Simulation summary

Calculations on Cu15Si4 (I-43d) with r2SCAN+rVV10//rev-vdW-DF2 yield a formation energy of -0.09 eV/atom.

Calculations on an O_N center in aluminum nitride (q = +1) with HSE06 hybrid DFT yield a distance from O to Al (the 3 nearest Al) of 1.95 Å, a stretching force constant between O and Al (the 3 nearest Al) of 2.3 eV/Å², a distance from O to Al (the 4th nearest Al) of 1.97 Å and a stretching force constant between O and Al (the 4th nearest Al) of 1.5 eV/Å².